silver indium selenide (AgInSe2) (space group P3m1), (11-20) slab, film 6.4 angstroms in thickness by DFT-PBEsol → conduction band minimum below the vacuum level 4.58 eV
CN4Zr5 (space group R-3m), neutral Vac_Zr center (site 3 of 3), supercell of 30 atoms by DFT (LDA) → density of states within about 0.4 eV of the Fermi energy 0.252 states/eV per atom